First-principles data

| Crystal | Space group | System | Method | Remark | Result |
|---|---|---|---|---|---|
| wurtzite AlAs | - | (10$\bar{1}$0) slab, thickness t = 3.5 Å | PET-OMat-S (machine-learned potential) | - | surface energy σ 0.53 J m⁻² |
| Al$_2$Nb$_3$TiC$_2$ | P3m1, no. 156 | N$_{C}$ center (next to 3 Nb and 3 Ti), 1 in every 8 substituted | GGA-PBEsol | doubtful: it includes the strain energy of another functional's geometry | substitution energy -1.67 eV |